Calculated properties

CoAl2 (space group Cmcm) was studied in PBEsol (remark: without LO-TO splitting), where its highest optical phonon frequency at Γ equals 464 cm⁻¹.

Within PBEsol, ordered InP0.25As0.75 (space group Pmm2, #25) is found to have a bulk modulus K of 58 GPa.